Ag2BiGaSe4 (silver bismuth gallium selenide) in #12
functional: DFT (r2SCAN)
mean distance from the Ga site to its 6 nearest neighbours: 2.708 Å